crystal  space group  system  functional  remark  result
amorphous Si3N4 with surface densities of 4.3 NH2 and 4.3 NH per nm²  -  RuO4 adsorbed on a full inhibitor layer of octylphosphonic acid (bound by OctPO3H2 + NH2* → PC8H18O3* + NH3; 4.3 per nm²), 1.16 nm² slab cell, gas phase at 10 Pa  transition-state theory on optB88-vdW//r2SCAN+rVV10  not checked against measurements; one patch of a glass that a learned potential made; the slab has a lower form; with estimated vibrations  log10(equilibrium coverage) of the molecularly adsorbed species at 250 °C, as a fraction of sites and with reactions neglected -7.6
monoclinic HfO2  P21/c  C on O's site next to C on O's site, charge +1, spin 1/2, on the O site with 3 Hf at a mean 2.08 Å and the O site with 3 Hf at a mean 2.08 Å, about C1 symmetry, nucleus: Hf with 6 O at 2.04 to 2.25 Å and 1 C at 2.33 Å, 3.25 Å from the atom with the most spin  HSE  hardly checked against measurements for such a metal; the orbital term is left out, and may be large; the isotropic part lacks core polarization  Hf-177 isotropic HFCC 57.2 MHz; axial hyperfine constant b of hafnium-177 with A∥ = a + 2b 4.57 MHz